tetragonal TiTaCrRu (P4mm), recoil-free γ-ray resonance absorption by ruthenium-99 by DFT (r2SCAN) => δ_IS (Ru, rel. to Ru metal) 0.04 mm/s, Ru quadrupole interaction eQV_zz -0.21 mm/s, main component V_zz of the EFG tensor at Ru -2.76 ×10²¹ V/m², η_Q(Ru) 0.00
monoclinic Ra2Cu(OH)6 (P21/c) by r2SCAN shifted to the HSE06 gap => energy at which direct absorption first reaches 1 per micrometre 4.85 eV, theoretical onset–gap separation (E_onset − E_gap) 0.68 eV, energy at which direct absorption first reaches 10 per micrometre 5.86 eV, absorption coefficient at 589 nm from direct transitions 0.00 per μm, maximum theoretical PV efficiency for a 0.5-micrometer-thick absorber (direct absorption only) 0.0 %
orthorhombic LaNi3Pt2 (Cmmm) by DFT (r2SCAN) => Curie transition temperature 299 K, mean-field critical temperature 377 K, asymptotic Curie temperature 377 K, magnon bandwidth 535 meV
orthorhombic Ba2PtAuIn4 (Amm2) by DFT (r2SCAN) => width of the hyperbolic region 0.00 eV, average interband ε₂ between 800 and 2500 nm 29
CsYS4 (P4/nbm) by r2SCAN+rVV10 => m_h* (ab plane) 0.34 m₀
hexagonal Ni2Cu3Zn3 (P-62m) by DFT (r2SCAN) => width of the hyperbolic region 0.00 eV, average interband ε₂ between 800 and 2500 nm 32
NbW2Mo3 (Imma) by DFT (r2SCAN) => real dielectric function ε_1(633 nm) -1.3, imaginary part of the dielectric constant at a wavelength of 633 nm 28
tetragonal FePd12In3 (P4/mmm) by DFT (r2SCAN) => n(In 5p) per atom summed over filled states 1.9, In 5p-band center vs. E_F (occupied states) -3.63 eV